First-principles data

HSE06 ΔSCF on r2SCAN+rVV10 geometries run on a-InGaZnO4 functionalized with OH at 6.9 groups/nm², surface In atom (bonded to 5 O, and to Cl of the adsorbate; 1.2 Å below the adsorbate-free surface's top heavy atom) beside reacted TaCl5 (split into Cl4Ta (on In and O) and Cl (on Ga)), coverage = 0.86/nm2 (remark: its lab check passed, but had no case like this; one small patch, and a learned potential made the glass; the surface is metastable, as it has a lower form; its calibration, in a metal, may not carry over; other products may be lower) finished: E_B(In 3d5/2) (adsorbate-free surface E_vac = 0, calibrated to one experimental line) = 449.65 eV
B2GP-PLYP-D3(BJ)//ωB97X-D3(BJ) run on the gas-phase ion-pair formation e⁻ + hmds → (CH3)2SiNSi(CH3)3⁺ + CH3⁻ + e⁻, parent molecule: bis(trimethylsilyl)aminyl radical (remark: not checked against measurements) finished: thermodynamic threshold (T = 0 K) = 9.33 eV